First-principles data

| compound | space group | case | method | remark | result | measured |
|---|---|---|---|---|---|---|
| tetragonal Ag₂ZrO₄ | #88 | - | r2SCAN | - | formation energy -1.58 eV/atom | - |
| orthorhombic NaAg₃O₄ | #47 | - | r2SCAN | - | net magnetic moment 0.00 μB/atom | - |
| In8As6Te3 | P31m | - | r2SCAN+rVV10 | - | computed band gap 0.00 eV | - |
| fluorite-type AuAl₂ | - | (331) facet | r2SCAN | - | work function 4.48 eV | - |
| Zr3Be2Si2Sb2 | P-3m1 | - | r2SCAN | - | computed band gap 0.00 eV | - |
| tetragonal Pb₄CdTe₅ | #87 | - | r2SCAN+rVV10 | - | volume 32.8 Å³/atom | - |
| Nd3CuSiS7 | P63 | (10-10) surface | r2SCAN | 4f levels left out | ionization energy 5.67 eV | - |
| rhombohedral BiCoO₃ | #161 | - | r2SCAN | - | density 9.40 g/cm³; cohesive energy 4.32 eV/atom | - |
| Fe3B4 | Immm | - | r2SCAN | - | volume 7.7 Å³/atom | - |
| rhombohedral K₃H(CO₃) | #167 | - | HSE06 | - | computed least direct gap 5.66 eV | - |
| monoclinic Te₄S₅ | #5 | - | r2SCAN+rVV10 | - | shear modulus 11 GPa; Young's modulus 27 GPa | - |
| rhombohedral Cd₁₃TeS₁₂ | #148 | (011̄2) facet | r2SCAN+rVV10 | - | surface energy 0.70 J/m2 | - |
| trigonal Sc₁₇Zr₁₈Mo | #149 | - | PBEsol | - | formation energy 0.02 eV/atom | - |
| VMo3C3 | Pm-3m | - | r2SCAN | - | formation energy -0.11 eV/atom | - |
| orthorhombic Zr₃In | #51 | - | r2SCAN | - | shear modulus 48 GPa; Young's modulus 124 GPa | - |
| spinel CuInSnS₄ | #74 | - | r2SCAN | - | bulk modulus 79 GPa | - |
| zinc-blende GaAs | F-43m | gap: G0W0, wavelength: 589, thickness: 500 | r2SCAN with independent particles and G0W0's gap | - | spread of the onset of absorption between polarisations 0.00 eV; absorption coefficient at 589 nm 4.21 per μm; limiting solar efficiency of a film 500 nm thick 29.6 %; electronic permittivity by independent particles 10.40 | electronic permittivity = 10.92 |
| PrBr2Cl | P21/m | - | HSE06 | 4f levels left out | computed least direct gap 4.67 eV; computed band gap with spin-orbit coupling 4.54 eV | - |
| triclinic KZn₈GaAl₁₀S₂₄ | #1 | - | HSE06 | - | computed band gap 4.10 eV | - |
| Ta3Sb5O16 | P1 | - | G₀W₀@r2SCAN (with r2SCAN's spin-orbit coupling added) | - | computed least direct gap by G0W0 with spin-orbit coupling 4.56 eV; computed excess of the least direct gap over the band gap by G0W0 with spin-orbit coupling 0.03 eV | - |
| W8SnBi | P4/mmm | - | r2SCAN+rVV10 | - | volume 18.3 Å³/atom | - |
| Ga24NbB7N32 | P1 | - | HSE06 | - | computed band gap with spin-orbit coupling 1.05 eV; density 5.68 g/cm³; energy above competing phases 221 meV/atom | - |
| trigonal Zn₁₇Hf₁₈N₃₆ | #156 | - | r2SCAN | - | net magnetic moment 0.00 μB/atom | - |
| tetragonal BaGeB₂O₆ | #87 | - | r2SCAN+rVV10 | - | net magnetic moment 0.00 μB/atom | - |
| tetragonal LiBaMgAlSiN₄ | #82 | - | r2SCAN | - | volume 12.3 Å³/atom | - |
| monoclinic Mo₄Cr₄Mn₄Si₂₃ | #5 | - | HSE06 | - | computed least direct gap 0.95 eV; computed band gap with spin-orbit coupling 0.89 eV | - |
| rhombohedral Pd₂Nb₅W₂N₆ | #160 | - | r2SCAN+rVV10 | - | net magnetic moment 0.00 μB/atom | - |
| ilmenite-type NiMnO₃ | #148 | - | r2SCANh | - | largest atomic moment 2.51 μB; magnetisation 0.25 T; lead of parallel spins over the best other order -83 meV per magnetic atom | ordered moment = 2.2 μB (for Mn, neutron diffraction), saturation magnetisation = 0.126 T (ilmenite, 298 K) |
| trigonal PbPa₂O₆ | #162 | (0001) facet | r2SCAN | - | surface energy 0.23 J/m2 | - |
| monoclinic SbSe₂ | #12 | - | optB86b-vdW | - | mean surface energy of the equilibrium shape 0.36 J/m²; share of the equilibrium shape on its main form of face 35 %; flatness of the equilibrium shape 1.48; elongation of the equilibrium shape 1.28; sphericity of the equilibrium shape 0.88; formation energy of a 5 nm particle -0.129 eV per atom | - |
| monoclinic Mg₂AuI₅ | #12 | - | HSE06 | - | computed least direct gap 3.48 eV | - |
| 4H-ZnSe | #186 | - | r2SCAN+rVV10 | - | formation energy -0.83 eV/atom | ZnSe (F-43m): formation enthalpy = -163.2 kJ/mol, or -0.8457 eV/atom (298 K) |